Formula  Symmetry  Case  measured  Functional  Remark  Static relative permittivity
monoclinic Ba4P2ClBr  P2/m, No. 10  -  -  DFT (PBEsol)  doubtful  17
BaSr3Cl4Br4  I4mm  -  -  r2SCAN meta-GGA  -  8
Pb2Sb2O4BrCl  Amm2  -1.6% uniaxial strain along [001]  -  DFT (PBEsol)  -  27
MgYNO  Pmc21  -  -  r2SCAN+D3(BJ)-ATM  -  13
rhombohedral Ca2LaNbO6  R3, No. 146  -2% biaxial strain in the (0001) plane  unstrained Ca2LaNbO6 (P21/c): static permittivity 20.6 (ceramic, at 9.4 GHz)  r2SCAN meta-GGA  -  20
rhombohedral BeZn3S4  R3m, No. 160  +2.4% uniaxial strain along [1-100]  -  DFT (PBEsol)  -  9
monoclinic LiTa2NbO8  Cm, No. 8  -  -  r2SCAN meta-GGA  -  23
trigonal AlSnO3  P-31m, No. 162  on the lattice of AlGeO3  -  r2SCAN meta-GGA  -  17
tetragonal AlGaSe5  I-4, No. 82  -  -  r2SCAN+D3(BJ)-ATM  -  22
scheelite-type CaWO4  -  -  static permittivity 10 (ceramic, microwave frequency)  DFT-LDA  -  12
cubic NaAg3HfS4  P-43m, No. 215  +2.25% shear strain between [001] and [110]  -  DFT (PBEsol)  -  7
tetragonal MgCu2SiS4  I-42m, No. 121  +2.25% biaxial strain in the (001) plane  -  r2SCAN meta-GGA  -  8
tetragonal Cs4TlCl5  I4, No. 79  -1.2% uniaxial strain along [100]  -  DFT (PBEsol)  -  9
monoclinic K2ThCu2S4  C2/m, No. 12  +1.5% biaxial strain in the (100) plane, other dimensions held  -  DFT (PBEsol)  doubtful  12
BaSiF6  Fm-3m  +1.5% biaxial strain in the (001) plane  -  r2SCAN meta-GGA  -  5
scheelite-type BaMoO4  I41/a  +0.8% uniaxial strain along [100]  unstrained BaMoO4 (I41/a): static permittivity 9.3 (ceramic, microwave frequency)  r2SCAN meta-GGA  -  9
K2PdH6  Fm-3m  on the lattice of Rb2PdH6  -  r2SCAN meta-GGA  -  7
BeMg4SSe4  R3m  -  -  DFT (PBEsol)  -  8
monoclinic ZnCdP4  Pc, No. 7  -  -  r2SCAN meta-GGA  -  10
trigonal RbPtO6I  P312, No. 149  +1.6% biaxial strain in the (11-20) plane  -  DFT (PBEsol)  -  8
monoclinic ZnSiO3  C2/m, No. 12  -  -  DFT (PBEsol)  -  14
tetragonal Fr2RbH3  I4/mmm, No. 139  -3% biaxial strain in the (100) plane  -  r2SCAN meta-GGA  -  10
tetragonal BaCdTiSe4  P4/nbm, No. 125  on the lattice of BaZnTiSe4  -  DFT (PBEsol)  -  9
CsNaCdSe2  I-4m2  -  -  DFT (PBEsol)  doubtful  12
In5AlP6  P3m1  -  -  DFT (PBEsol)  doubtful  13
triclinic Zn2Cd2SeS3  P1, No. 1  -  -  r2SCAN meta-GGA  -  11
orthorhombic Ca2GeSe4  Ama2, No. 40  -  -  DFT (PBEsol)  -  15
monoclinic La4N2S3  C2/c, No. 15  -1.5% uniaxial strain along [010]  -  r2SCAN meta-GGA  -  21
trigonal K4SeSO6  P3m1, No. 156  -  -  r2SCAN meta-GGA  -  8
orthorhombic Sr4AlGa3O10  Fmm2, No. 42  -  -  DFT (PBEsol)  -  18
fergusonite LaNbO4  -  -  static permittivity 19.3 (ceramic, microwave frequency)  DFT (PBEsol)  -  24
trigonal La3YS6  P3m1, No. 156  -  -  r2SCAN meta-GGA  -  19